Computed values

According to DD-PBE0 on HSE06 geometries, Se on O's site in alpha-Al2O3 (space group R-3c) (charge +1, spin 1/2, about C2 symmetry, nucleus: Al with 5 O at 1.76 to 2.12 Å and 1 Se at 2.33 Å, 2.33 Å from the atom with the most spin, mean of 2 alike) (remark: this charge is never the stable one) has a quadrupole coupling eQVzz/h of ²⁷Al of -9.18 MHz and a net spin on the atom (in its Voronoi cell) of 0.024 electrons. According to HSE06, the Hf_Al–V_N pair in AlN (charge +1, spin 1/2, about Cs symmetry, nucleus: Al with 4 N at 1.87 to 1.90 Å, 3.28 Å from the atom with the most spin, mean of 2 alike) has a quadrupole coupling eQVzz/h of ²⁷Al of -2.73 MHz, a field-gradient asymmetry η of 0.57, a net spin on the atom (in its Voronoi cell) of 0.003 electrons, a net s spin on the atom (in its PAW sphere) of 0.001 electrons and a net p spin on the atom (in its PAW sphere) of 0.002 electrons.